[rev-vdW-DF2] otherwise H-covered Ge(001)-2×1, with its top layer of Si, band of the Si-H stretch of SiH bonded to Cl and two Ge (one mode per cell) at the reacting site before the step Cl* + H* → HCl(g) (with both atoms from the first of two neighbouring top atoms that aren't dimerised (SiH-Cl and SiH-H); each site atom also has an outer H), 2.6 nm² cell (remark: not checked against measurements): IR intensity per cell with the field normal to the surface = 0.2 km/mol
[rev-vdW-DF2] dissociation of adsorbed OCHNCHO into adsorbed CHNCHO and O on Cu(111) (remark: not checked against measurements): surface reaction energy ΔE, each adsorbate in its own cell = 1.89 eV
[r2SCAN+rVV10] amorphous SiO2 with 4.1 OH per nm², carrying the product of Ru(chd)(CO)3 → Ru(chd)(CO)2* + CO, reaction Ru(chd)(CO)2* + H2 → RuH(CO)2(chd·H)*, 1.45 nm² cell (remark: one patch of a glass that a learned potential made; the precursor's own reaction is doubtful; the slab has a lower form): d_H-C (new bond, product state) = 1.09 Å, d_Ru-H (new bond, product state) = 1.65 Å
[a collision-limit estimate on PBE0-D3(BJ)] the gas-phase reaction NiCl2(AsH3) → NiCl2 + AsH3 (remark: not checked against measurements): upper-limit estimate of log10(k∞ / s⁻¹) at T = 200 °C = 8.1, upper-limit estimate of log10(k∞ / s⁻¹) at T = 300 °C = 9.4, upper-limit estimate of log10(k∞ / s⁻¹) at T = 400 °C = 10.3
[DFT (r2SCAN)] low-density a-InGaZnO4 model with ρ = 5.53 g·cm⁻³, Ga atom (neighbours O at 1.88, 1.90, 1.93 and 1.99 Å; H at 1.67 Å; nearest metal Zn at 2.93 Å; 1.67 Å from the defect) at interstitial H (charge -1; as H on metal; nearest metals Ga at 1.7 Å, Ga at 2.0 Å, Zn at 2.9 Å, Ga at 2.9 Å and Ga at 3.4 Å) (remark: not checked against measurements; a learned potential made the glass; usually not the lowest form at this charge; includes a lasting rearrangement of the glass; without the cell's charged background, about 0.2 eV higher per unit of positive charge; with the core hole its sign may differ): Ga 1s binding energy shift without final-state effects, relative to the Ga average in the defect-free film = -0.01 eV, initial-state Ga 1s core-level binding energy shift relative to the same atom in the defect-free structure = -0.30 eV
[r2SCAN+rVV10 on r2SCAN geometries] Ru_i in amorphous Zr2Al2O7, charge +2, mean over cells (remark: not checked against measurements; a learned potential made the glass; a lower path may be missing): Em for migration 10 Å away from the lowest-energy site = 3.57 eV
[DD-PBE0 on HSE06 geometries] 4H-silicon carbide, substitutional Ni on the Si site, 4H polytype, charge -1, spin 3/2, on the hexagonal site of Si, about C3v symmetry, nucleus: C with 3 Si at 1.84 to 1.85 Å and 1 Ni at 1.99 Å, 1.99 Å from the atom with the most spin: A_iso(¹³C) = 16.4 MHz, dipolar ¹³C hyperfine coupling constant T (A∥ = a_iso + 2T) = 5.46 MHz, Voronoi spin population of the atom = 0.196 electrons
[rev-vdW-DF2 on r2SCAN+rVV10 geometries] organosilicate glass (SiCOH) with 25% of the bridging O atoms replaced by CH2 (Si32C16O48H32 supercell), reaction Si-C + H2O → Si-OH + H-C of one molecule with one Si-C bond, at the bond with the lowest transition state found (remark: barely checked against measurements; the glass is a bond-switching model; probably about 0.2 eV too low, to judge by coupled cluster on molecules): transition-state energy above the molecule's lowest state beside the bond = 2.03 eV
[DFT (r2SCAN)] silicon nitride (Si3N4) (P63/m, #176), β-Si3N4-type structure, in shear on (10-10) along [-12-10], other stresses relaxed (remark: not checked against measurements; the crystal gives way abruptly): engineering shear strain γ at the ideal shear strength = 26.7 %
[RPBE//r2SCAN+rVV10] bare C54 TiSi2(001) surface, reaction BuPO3H2 → C4H10O3P* + H* (by C-H scission; BuPO3H2 = butylphosphonic acid), 1.57 nm² cell (remark: not checked against measurements; other bonds change too; the slab has a lower form): reaction energy before product desorption, relative to the separated reactants = 0.24 eV
[r2SCAN ΔSCF on r2SCAN+rVV10 geometries] Si(111), with one H on each top Si atom, O atom (in H2O4Ru; bonded to Ru, and to 2 Si of the surface; one of 2 alike) of reacted RuO4 (split into Ru (on Si), 2 × OH (with H from the slab, on Si) and 2 × O (on Si)), coverage 0.87 per nm² (remark: its lab check passed, but had no case like this; other products may be lower; less sure, as electrons probably drifted into a level that the hole pulls down): O 1s core-level binding energy (CLBE, from the surface's pre-adsorption vacuum level, aligned to one measured peak) = 536.30 eV
[harmonic transition-state theory on rev-vdW-DF2] dissociation of adsorbed HN(CH3)2 into adsorbed N(CH3)2 and H on Mo(111) (remark: this method missed its lab check on barriers): log10 of the forward rate constant in s⁻¹ at 200 °C = 7.1, log10 of the forward rate constant in s⁻¹ at 300 °C = 8.1, log10 of the forward rate constant in s⁻¹ at 400 °C = 8.9, log10 of the reverse rate constant in s⁻¹ at 300 °C, per site at unit coverages = 1.6, common logarithm of the reaction probability per molecule striking the surface from the gas at 300 °C = 0.0